Calculated properties

Formula, System, Theory, Remark, Result
bare (1̄11) surface of monoclinic ZrO₂, "surface Zr atom (bonded to 6 O, and to S of the adsorbate; 1.1 Å below the adsorbate-free surface's top heavy atom) beside intact adsorbed MeSH, adsorbed at a surface density of 0.75 × 10¹⁴ per cm²", PBEsol ΔSCF on r2SCAN+rVV10 geometries, "its lab check passed, but had no case like this; at best metastable, as a reacted form is lower; less sure for a transition metal in a compound", XPS chemical shift of Zr 3d5/2 from the substrate component 0.06 eV
monoclinic HfO₂, "zirconium-barium pair (Zr(Hf)–Ba(Hf)), charge -1, spin 1/2, about C1 symmetry, nucleus: O with 1 O at 2.04 Å and 4 Hf at 2.12 to 2.74 Å, with the most spin", r2SCAN on HSE06 geometries, this charge is never the stable one; in a test radical the isotropic part was over 25% off the all-electron value, isotropic hyperfine parameter a for ¹⁷O -110 MHz; ¹⁷O anisotropic HFCC A_aniso (A∥ = A_iso + 2A_aniso) -82.3 MHz